Calculated properties

PET-OMat-S (machine-learned potential) run on rhombohedral Hf2 N5 Nb1 Ti2 (space group R3m, #160), (0001) in-plane biaxial strain of +1% finished: energy relative to the unstrained structure = 2.720 meV per atom, average in-plane stress (tensile positive) = 3.991 GPa
LDA run on BaSrTi2O6 (space group P4/mmm) (remark: doubtful: the cells may differ in a second way, such as a distortion that only some of them made, so their differences needn't come from the stated change) finished: V/N = 11.9 Å³ per atom
r2SCAN run on rutile NiF2 (space group P42/mnm, #136) (remark: not the ground state) finished: magnetic moment = 0.67 μB/atom
PBE run on tetragonal O4 Ta1 Y1 (space group P-4m2, #115) finished: D_calc = 7.940 g/cm3, nearest-neighbor distance averaged over all atoms = 2.100 Å, a = 3.584 Å, length of lattice vector c = 5.434 Å, average nearest-neighbor distance at the 4-coordinate Y site = 2.179 Å; vs experiment: O4 Ta1 Y1 (phase not stated): density = 7.5 g/cm³ (Nb-activated phosphor)
GW (G0W0 from PBE) run on trigonal Al1 N3 Sc2 (space group P-3m1, #164), -1.6% strain applied along the [0001] axis (remark: doubtful: the result may have an error that comes from the set-up or the analysis) finished: theoretical bandgap = 1.34 eV
PBEsol run on WO3 (space group Pm-3m) finished: polycrystalline shear modulus in the Voigt-Reuss-Hill approximation = 130.7 GPa, isotropic Young's modulus in the Voigt–Reuss–Hill (VRH) scheme = 333.3 GPa, C11 = 649.0 GPa, C12 = 45.76 GPa, C44 = 68.75 GPa
r2SCAN run on Nb3MoO8 (space group Cmmm) finished: a = 6.878 Å, b = 6.915 Å, length of lattice vector c = 5.930 Å, D_calc = 5.918 g/cm3, nearest-neighbor distance averaged over all atoms = 2.010 Å, minimum first-shell distance around Nb = 2.001 Å
PBEsol run on AlN (space group P63/mmc) finished: static dielectric constant κ = 18.1; vs experiment: AlN (wurtzite, P63mc): static permittivity = 8.5 (approximate)